Calculations on neutral v_{Ta} in TaNbC2 (tantalum niobium carbide) (P-3m1) (simulation box of 32 atoms) with GGA-PBEsol yield an average outward relaxation of the first-neighbor shell around the defect of 0.075 Å and a largest displacement of a host atom of 0.161 Å.